Computed values

When ZnRh$_{2}$Fe (space group P4/mmm) is calculated with r2SCAN (remark: metallic, and in good metals electrons carry most of the heat), the bulk over shear modulus is 2.17, the longitudinal sound speed is 5.74 km/s, the transverse sound speed is 3.07 km/s, the mean sound speed is 3.43 km/s, the Debye temperature is 431 K and the minimum lattice thermal conductivity is 1.2 W/(m K).

When Ba2InGa2Sb4 (space group C2/m) is calculated with r²SCAN+rVV10, the elastic constant (C46) is 7.8 GPa.